Simulation summary

Calculations on Sb substituting for Te (site 4 of 6) in Cd6HgSeTe6 (R3m) (1 in 18) with MS-PBEl (remark: doubtful: the moment doesn't fit the electron count, so bands are partly filled on this k-mesh) yield a calculated gap between the highest occupied and lowest unoccupied levels of 0.000 eV.